DFT results

- trigonal Zn2BeSeTe2 in P3m1, trigonal, (11-20) face, thickness t = 6.1 Å: LDA (remark: doubtful: it includes the strain energy of another functional's geometry) surface energy 0.58 J/m²
- cubic CmO2 in Fm-3m, cubic, (3 1 1) face, thickness t = 9.7 Å: PBEsol surface energy 1.41 J/m²
- TaIr2 in Cmmm, (010) surface, 18.0 Å film: MACE-MPA-0 (machine-learned potential) surface energy 2.88 J/m²
- orthorhombic Ni3Pd2GeSi3 in Amm2, orthorhombic, (0 1 0) face, thickness t = 5.4 Å: PBEsol surface energy 1.90 J/m²
- ZrV2B2 in I4/mmm, (100) surface, 8.5 Å film: r2SCAN (remark: doubtful: it includes the strain energy of another functional's geometry) surface energy 3.23 J/m²
- hexagonal Zn6Mg6Ca in P6/mmm, hexagonal, (10-11) face, thickness t = 4.2 Å: r2SCAN+D3(BJ)-ATM surface energy 1.05 J/m²
- trigonal NiPd2Sc3 in P-3m1, trigonal, (10-10) face, thickness t = 3.9 Å: HSE06 (remark: doubtful: it includes the strain energy of another functional's geometry) surface energy 1.42 J/m²
- BaCaZnAs2 in Cmc21, (110) surface, 16.7 Å film: HSE06 (remark: doubtful: it includes the strain energy of another functional's geometry) surface energy 0.87 J/m²
- tetragonal NiPtCo2 in I4/mmm, tetragonal, (1 0 0) face, thickness t = 7.2 Å: r2SCAN+rVV10 (remark: doubtful: it includes the strain energy of another functional's geometry) surface energy 2.67 J/m²
- CaPtAl4 in Cmcm, (110) surface, 8.1 Å film: MS0 (remark: doubtful: it includes the strain energy of another functional's geometry) surface energy 1.32 J/m²
- orthorhombic Zn2CdTe3 in Cmc21, orthorhombic, (1 0 0) face, thickness t = 6.6 Å: HSE06 surface energy 0.23 J/m²
- TiPdNiAl in F-43m, (110) surface, 12.8 Å film: PBEsol surface energy 1.80 J/m²
- Ba4SbBr5 in C2/m, (110) surface, 4.7 Å film: LDA (remark: doubtful: it includes the strain energy of another functional's geometry) surface energy 0.35 J/m²
- monoclinic WSb2S in C2/m, monoclinic, (0 1 0) face, thickness t = 4.8 Å: r2SCAN surface energy 0.82 J/m²
- hexagonal TiPo in P63/mmc, hexagonal, (10-10) face, thickness t = 6.4 Å: HSE06 (remark: doubtful: it includes the strain energy of another functional's geometry) surface energy -0.11 J/m²
- tetragonal Y4SiGeS2 in I-4m2, tetragonal, (1 0 0) face, thickness t = 14.1 Å: r2SCAN surface energy 0.79 J/m²
- AuCu3-type Sn3U, (1 1 1) face, thickness t = 10.5 Å: r2SCAN (remark: not the ground state; doubtful: it includes the strain energy of another functional's geometry) surface energy 0.44 J/m²
- tetragonal PtFeHf4 in P4/mcc, tetragonal, (1 0 1) face, thickness t = 4.2 Å: vdW-DF3-opt2 (remark: doubtful: it includes the strain energy of another functional's geometry) surface energy 2.03 J/m²
- Ti2Al in Pnma, (100) surface, 10.2 Å film: LDA (remark: doubtful: it includes the strain energy of another functional's geometry) surface energy 2.16 J/m²
- TiPdIn in P63/mmc, (10-10) surface, 4.0 Å film: r2SCAN surface energy 1.61 J/m²
- triclinic HgMnK2Cl6 in P-1, triclinic, (1 1 0) face, thickness t = 10.8 Å: PET-OMat-S (machine-learned potential) (remark: not the ground state) surface energy 0.03 J/m²
- monoclinic SnAgYTe3 in P21/m, monoclinic, (1 0 0) face, thickness t = 8.5 Å: r2SCAN surface energy 0.34 J/m²
- monoclinic Ba2SiO2S2 in P21/m, monoclinic, (0 1 0) face, thickness t = 12.1 Å: MS-PBEl (remark: doubtful: it includes the strain energy of another functional's geometry) surface energy 0.38 J/m²
- orthorhombic AlV5 in Cmmm, orthorhombic, (1 0 0) face, thickness t = 6.4 Å: HSE12s (remark: doubtful: it includes the strain energy of another functional's geometry) surface energy 2.87 J/m²